rhombohedral RbHoSe$_{2}$ (10$\bar{1}$4)/rhombohedral Th$_{3}$N$_{4}$ (0001); r²SCAN+rVV10 with HSE06 band edges (remark: 4f levels left out); valence-band offset (film minus the substrate): -0.183 eV; conduction-band offset (film minus the substrate): 0.146 eV
palmierite-type Ba$_{3}$P$_{2}$O$_{8}$ (01$\bar{1}$5)/tetragonal CuInSe$_{2}$ (103); r²SCAN+rVV10 with HSE06 band edges; valence-band offset (film minus the substrate): -3.26 eV; conduction-band offset (film minus the substrate): 3.05 eV
P63/mmc LaSeF(0001) on P63/mmc GaS(0001); r²SCAN+rVV10 with HSE06 band edges; valence-band offset (film minus the substrate): 1.54 eV; conduction-band offset (film minus the substrate): 1.71 eV
cubic GaAs (111)B/tetragonal TlSe (100); r²SCAN+rVV10 with HSE06 band edges; valence-band offset (film minus the substrate): -0.275 eV; conduction-band offset (film minus the substrate): 0.508 eV
tetragonal Ba$_{2}$OTe (001)/trigonal SrZn$_{2}$P$_{2}$ (0001); r²SCAN+rVV10 with HSE06 band edges; valence-band offset (film minus the substrate): -0.615 eV; conduction-band offset (film minus the substrate): 0.356 eV
tetragonal Nd$_{2}$O$_{2}$Te (103)/tetragonal CdZnTe$_{2}$ (100) [zincblende (110)], lattice match 2; r²SCAN+rVV10 with HSE06 band edges (remark: 4f levels left out); valence-band offset (film minus the substrate): -0.0821 eV; conduction-band offset (film minus the substrate): 0.561 eV
rhombohedral KPrO$_{2}$ (10$\bar{1}$4)/trigonal SrSb$_{2}$O$_{6}$ (10$\bar{1}$2); r²SCAN+rVV10 with HSE06 band edges (remark: 4f levels left out); valence-band offset (film minus the substrate): 1.47 eV; conduction-band offset (film minus the substrate): 1.63 eV
rhombohedral CuInO$_{2}$ (01$\bar{1}$2)/orthorhombic Mg$_{2}$SiO$_{4}$ (100); r²SCAN+rVV10 with HSE06 band edges; valence-band offset (film minus the substrate): 1.84 eV; conduction-band offset (film minus the substrate): -3.26 eV
cubic ZrOS (110)/tetragonal BaTiO$_{3}$ (110); r²SCAN+rVV10 with HSE06 band edges; valence-band offset (film minus the substrate): 1.86 eV; conduction-band offset (film minus the substrate): 2.06 eV
cubic PbSe (100)/cubic BAs (110), lattice match 2; r²SCAN+rVV10 with HSE06 band edges; valence-band offset (film minus the substrate): 0.114 eV; conduction-band offset (film minus the substrate): -1.33 eV
rhombohedral RbHoO$_{2}$ (10$\bar{1}$4)/TiO$_{2}$ (101) [I4$_{1}$/amd]; r²SCAN+rVV10 with HSE06 band edges (remark: 4f levels left out); valence-band offset (film minus the substrate): 1.57 eV; conduction-band offset (film minus the substrate): 3.04 eV
P63/mmc LiO(11-20) on P42/nmc ZrO2(100), fit 2; r²SCAN+rVV10 with HSE06 band edges; valence-band offset (film minus the substrate): 0.128 eV; conduction-band offset (film minus the substrate): -1.20 eV